Calculated properties

amorphous InGaZnO4, Zn atom (neighbours O at 1.84, 1.87 and 1.96 Å; nearest metal Ga at 3.05 Å; 2.42 Å from the defect) at an O vacancy (charge +2; the missing O was bonded to 2 In and 1 Zn; nearest metals In at 1.9 Å, In at 2.3 Å, Zn at 2.4 Å, Ga at 3.4 Å and Ga at 3.5 Å) | DFT-r2SCAN (remark: such values missed their lab check; a learned potential made the glass; includes a lasting rearrangement of the glass) | quadrupole coupling C_Q of ⁶⁷Zn: 52.0 MHz | field-gradient asymmetry η: 0.39
amorphous In-Ga-Zn oxide (In:Ga:Zn = 1:3:6), Zn atom (bonded to 4 O at 1.92 to 2.05 Å), defect-free, quenched sample 2 | r2SCAN with semicore states (remark: such values missed their lab check; a learned potential made the glass) | quadrupole coupling C_Q of ⁶⁷Zn: 17.0 MHz
amorphous In-Zn-O with In:Zn = 1:2, Zn atom (bonded to 4 O; 3.57 Å from the defect) at an O vacancy holding one H (charge +1; as H on metal; the missing O was bonded to 3 In and 1 Zn; nearest metals Zn at 2.1 Å, In at 2.1 Å, In at 2.6 Å, In at 3.1 Å and In at 3.2 Å) | HSE06 on r2SCAN geometries (remark: such values missed their lab check; a learned potential made the glass; the sign means little, as η is near 1) | quadrupole coupling C_Q of ⁶⁷Zn: -27.5 MHz
amorphous Ga-Zn-O with Ga:Zn = 1:2, Zn atom (bonded to 4 O; 3.71 Å from the defect) at an O vacancy holding one H (charge +1; as H on metal; the missing O was bonded to 2 Ga and 2 Zn; nearest metals Ga at 1.7 Å, Zn at 2.5 Å, Zn at 2.7 Å, Zn at 3.4 Å and Ga at 3.6 Å) | DFT-r2SCAN (remark: such values missed their lab check; a learned potential made the glass; includes a lasting rearrangement of the glass) | quadrupole coupling C_Q of ⁶⁷Zn: 18.8 MHz | field-gradient asymmetry η: 0.87